compound  symmetry  method  Debye temperature derived from elastic moduli [K]
ZnCuIrCa  R3m  r²SCAN  249.0